r2SCAN+rVV10 predicts that a full inhibitor layer of (dimethylamino)trimethylsilane (bound by SiMe3(NMe2) → SiC3H9* + C2H6N*) on molybdenum (110) surface with an ordered (2×1) oxygen adlayer in three-fold hollows at half-monolayer coverage (in-plane cell area 1.82 nm², areal density of 1.1 molecules/nm²) (remark: sensitive to the site) has a diameter of the largest hole left once the weakest-bound molecule is removed of 8.4 Å, a fraction of the surface shadowed by the molecules' van der Waals spheres of 0.60, a maximum gap diameter, d_max of 3.1 Å and an average elevation of the molecules' outermost atoms above the surface of 3.8 Å. r2SCAN+rVV10 predicts that a full inhibitor layer of methanesulfonic acid (bound by MeSO3H + OH* → CH3SO3* + H2O) on amorphous SiO2 surface bearing 4.1 OH groups per nm² (in-plane cell area 1.45 nm², areal density of 3.4 molecules/nm²) (remark: one patch of a glass that a learned potential made; the slab has a lower form) has a diameter of the largest hole left once the weakest-bound molecule is removed of 4.1 Å, a fraction of the surface shadowed by the molecules' van der Waals spheres of 0.73, a maximum gap diameter, d_max of 3.4 Å and an average elevation of the molecules' outermost atoms above the surface of 2.5 Å. r2SCAN+rVV10 gives a full inhibitor layer of diethyl sulfide (bound by Et2S → C2H5S* + C2H5*) on clean (110) facet of W (in-plane cell area 1.48 nm², areal density of 2.7 molecules/nm²) a diameter of the largest hole left once the weakest-bound molecule is removed of 3.6 Å, a fraction of the surface shadowed by the molecules' van der Waals spheres of 0.91, a maximum gap diameter, d_max of 0.9 Å and an average elevation of the molecules' outermost atoms above the surface of 5.3 Å. r2SCAN+rVV10 gives a full inhibitor layer of phenylphosphonic acid (bound by PhPO3H2 → PC6H6O3* + ½ H2) on clean (0001) facet of Ru (in-plane cell area 1.57 nm², areal density of 1.9 molecules/nm²) a diameter of the largest hole left once the weakest-bound molecule is removed of 6.7 Å, a fraction of the surface shadowed by the molecules' van der Waals spheres of 0.87, a maximum gap diameter, d_max of 1.6 Å and an average elevation of the molecules' outermost atoms above the surface of 4.5 Å. r2SCAN+rVV10 predicts that a full inhibitor layer of HCOOH (bound by HCOOH + OH* → CHO2* + H2O) on amorphous HfO2 surface bearing 6.7 OH groups per nm² (in-plane cell area 1.19 nm², areal density of 6.7 molecules/nm²) (remark: one patch of a glass that a learned potential made) has a diameter of the largest hole left once the weakest-bound molecule is removed of 3.1 Å, a fraction of the surface shadowed by the molecules' van der Waals spheres of 0.80, a maximum gap diameter, d_max of 2.9 Å and an average elevation of the molecules' outermost atoms above the surface of 1.1 Å. r2SCAN+rVV10 gives a full inhibitor layer of butylphosphonic acid (bound by BuPO3H2 + OH* → PC4H10O3* + H2O) on hydroxylated m-ZrO2(-111) surface (4.5 bridging OH/nm²) (in-plane cell area 1.33 nm², areal density of 4.5 molecules/nm²) a diameter of the largest hole left once the weakest-bound molecule is removed of 1.2 Å. r2SCAN+rVV10 gives a full inhibitor layer of trimethoxy(propyl)silane (bound by Si(nPr)(OMe)3 + H* → SiC5H13O2* + CH4O) on amorphous WO3 with 4.1 OH/nm² (model of the native oxide on W) (in-plane cell area 1.46 nm², areal density of 2.0 molecules/nm²) (remark: one patch of a glass that a learned potential made) a diameter of the largest hole left once the weakest-bound molecule is removed of 4.7 Å, a fraction of the surface shadowed by the molecules' van der Waals spheres of 0.86, a maximum gap diameter, d_max of 1.9 Å and an average elevation of the molecules' outermost atoms above the surface of 4.8 Å. r2SCAN+rVV10 predicts that a full inhibitor layer of hexafluoroacetylacetone (enol) (bound by Hhfac + OH* → C5HO2F6* + H2O) on amorphous Al2O3 surface bearing 7.2 OH groups per nm² (in-plane cell area 1.11 nm², areal density of 2.7 molecules/nm²) (remark: one patch of a glass that a learned potential made; the slab has a lower form) has a diameter of the largest hole left once the weakest-bound molecule is removed of 2.9 Å, a fraction of the surface shadowed by the molecules' van der Waals spheres of 0.95, a maximum gap diameter, d_max of 1.4 Å and an average elevation of the molecules' outermost atoms above the surface of 3.5 Å. r2SCAN+rVV10 predicts that a full inhibitor layer of butanethiol (bound by BuSH → C4H9S* + H*) on clean C54-TiSi2(001) (in-plane cell area 1.57 nm², areal density of 5.1 molecules/nm²) (remark: the slab has a lower form) has a diameter of the largest hole left once the weakest-bound molecule is removed of 1.0 Å, a fraction of the surface shadowed by the molecules' van der Waals spheres of 0.99, a maximum gap diameter, d_max of 0.7 Å and an average elevation of the molecules' outermost atoms above the surface of 7.5 Å. r2SCAN+rVV10 predicts that a full inhibitor layer of pentanenitrile (bound by BuCN → C5H8N* + ½ H2) on pristine TiN(100) (in-plane cell area 1.78 nm², areal density of 2.8 molecules/nm²) has a diameter of the largest hole left once the weakest-bound molecule is removed of 5.2 Å, a fraction of the surface shadowed by the molecules' van der Waals spheres of 0.88, a maximum gap diameter, d_max of 2.0 Å and an average elevation of the molecules' outermost atoms above the surface of 5.3 Å. r2SCAN+rVV10 predicts that a full inhibitor layer of butanethiol (bound by BuSH → C4H9S* + H*) on bare TiC(100) (1.21 nm² cell, 2.5 molecules per nm²) has a diameter of the largest hole left once the weakest-bound molecule is removed of 4.6 Å, a fraction of the surface shadowed by the molecules' van der Waals spheres of 0.79, a maximum gap diameter, d_max of 2.4 Å and an average elevation of the molecules' outermost atoms above the surface of 5.2 Å. r2SCAN+rVV10 gives a full inhibitor layer of acetone (bound by acetone → C3H5O* + ½ H2) on bare Cu(111) (1.48 nm² cell, 4.7 molecules per nm²) (remark: the full layer is unfavourable at 200 °C and 100 Pa) a diameter of the largest hole left once the weakest-bound molecule is removed of 2.9 Å, a fraction of the surface shadowed by the molecules' van der Waals spheres of 0.97, a maximum gap diameter, d_max of 0.9 Å and an average elevation of the molecules' outermost atoms above the surface of 4.5 Å.